Simulation summary

We ran r2SCAN+rVV10 on WF$_{6}$ on unpassivated MgO(100) (coverage 0.71 × 10¹⁴ cm⁻², molecular state) (remark: not checked against measurements; a bond of the surface opens) and found that its E$_{ad}$ (negative values indicate attraction to the surface) is -2.30 eV.
We ran r2SCAN+rVV10 on the reaction Hf(OtBu)4 → C16H35HfO4* + H* (by C-H scission; Hf(OtBu)4 = tetrakis(tert-butoxo)hafnium) at a full inhibitor layer of butanethiol (bound by BuSH → C4H9S* + ½ H2; 6.1 per nm²), less one molecule per cell, on Cu(111) (clean surface) (surface cell area 1.48 nm²) (remark: a surface atom is drawn up, over an unknown barrier; an unconfirmed saddle) and found that its C–H distance between the reacting atoms in the transition state is 1.69 angstrom, its H–Cu distance between the reacting atoms in the transition state is 1.51 angstrom and its C–Cu distance between the reacting atoms in the transition state is 2.15 angstrom.
We ran B2GP-PLYP-D3(BJ)//ωB97X-D3(BJ) on the gas-phase ion-pair formation e⁻ + IrCp(py) → IrCp⁻ + pyridine⁺ + e⁻ (py: pyridine) (remark: not checked against measurements) and found that its reaction threshold energy from thermochemistry at 0 K is 11.89 eV.
When the gas-phase reaction Cu(OEt) → CuH + MeCHO is calculated with transition-state theory on ωB97M-V//PBE0-D3(BJ) (remark: not checked against measurements), the log10(k∞/s⁻¹) at 200 °C is 1.9, the log10(k∞/s⁻¹) at 300 °C is 3.9 and the log10(k∞/s⁻¹) at 400 °C is 5.3.
When the MnP-type NiSi(010) / one sheet of graphene / MnP-type NiSi(010) junction (layers listed bottom up, coincidence at 3:16:3 surface cells, strain ≤ 1.9%, successive twists 10° then 10° between close-packed directions, zigzag direction for the 2D sheet) is calculated with PBEsol + Landauer transport (remark: the same calculation in r2SCAN missed its lab check on sharp joins of pure metals; an idealized interface; may not be converged; a lower structure may exist), the specific resistance (resistance × area) is 4.20 fΩ m², the mean electron reflection probability is 70.5 % and the Landauer conductance per unit area is 0.1680 ×10¹⁵ S/m².
We ran r2SCAN meta-GGA on fcc Ir(111) with one adsorbed H atom per cell (102 Å² surface cell) and found that its average Ir–H bond length between deposited atoms and the substrate is 1.58 angstrom.
We ran LAK + Boltzmann transport with a constant mean free path on B2 AlOs (geometry optimized at the r²SCAN level) (remark: not checked against measurements) and found that its orbital MR (B ⊥ I, Bλ = 100 T nm, three-axis average) is 0.41 %, its orbital MR (B ⊥ I, Bλ = 1000 T nm, three-axis average) is 14 %, its ordinary (orbital) longitudinal magnetoresistance averaged over three axes at a field–mean-free-path product of 100 T nm is 0.10 % and its ordinary (orbital) longitudinal magnetoresistance averaged over three axes at a field–mean-free-path product of 1000 T nm is 2.5 %.
We ran rev-vdW-DF2 on the loss of one H atom from adsorbed C$_{2}$H$_{4}$ to the Mo(110) surface, leaving CH$_{2}$CH* and H*, at an oxygen precoverage of 8.0 atoms per nm² (supercell area of 1.12 nm²) (remark: the layer rearranges into a higher form than its reference, and a lower one may exist) and found that its stretched C-H bond length in the TS geometry (bond breaking) is 1.66 angstrom, its imaginary frequency of the transition state (magnitude, rigid slab) is 939 cm⁻¹, its net charge on the adsorbate at the saddle point (Bader partitioning) is -0.84 e and its ZPE correction to the forward barrier is -0.16 eV.
When Si(nPr)Cl3 adsorbed on Si(100)-(2×1), with one OH and one H on each dimer, and every OH on the same side of the row (coverage 0.85 × 10¹⁴ cm⁻², molecular state) is calculated with HSE06-D3//r2SCAN+rVV10 (remark: not checked against measurements), the E$_{ad}$ (negative values indicate attraction to the surface) is -0.58 eV.
We ran PW6B95-D3(BJ)//ωB97X-D3(BJ) on the prereaction complex for gas-phase formation of MoO$_{2}$(CH$_{3}$O)I and HI from MoO$_{2}$I$_{2}$ and CH$_{3}$OH by protonolysis (singlet state) (remark: not checked against measurements) and found that its relative enthalpy ΔH at 298 K (isolated reactants taken as zero) is -38.5 kJ mol⁻¹.
We ran binary-encounter-Bethe (BEB) theory on Hartree-Fock orbitals with an ωB97M-V threshold on gaseous La(OH) (name: hydroxolanthanum) (remark: not checked against measurements; its ionization threshold is unsure; Hartree-Fock's electronic state may differ from DFT's) and found that its Maxwellian-averaged ionization rate coefficient at an electron temperature of 2 eV is 6.9e-15 m³/s, its Maxwellian-averaged ionization rate coefficient at an electron temperature of 3 eV is 2.1e-14 m³/s, its Maxwellian-averaged ionization rate coefficient at an electron temperature of 5 eV is 5.9e-14 m³/s and its Maxwellian-averaged ionization rate coefficient at an electron temperature of 10 eV is 1.4e-13 m³/s.
We ran binary-encounter-Bethe (BEB) theory on Hartree-Fock orbitals with an ωB97M-V threshold on gaseous RuCl (name: ruthenium monochloride) (remark: not checked against measurements; its ionization threshold is unsure; Hartree-Fock's electronic state may differ from DFT's) and found that its 70 eV total electron ionisation (EI) cross-section is 9.69 Å², its 100 eV total electron ionisation (EI) cross-section is 9.33 Å², its 200 eV total electron ionisation (EI) cross-section is 7.38 Å², its 500 eV total electron ionisation (EI) cross-section is 4.35 Å² and its 1000 eV total electron ionisation (EI) cross-section is 2.64 Å².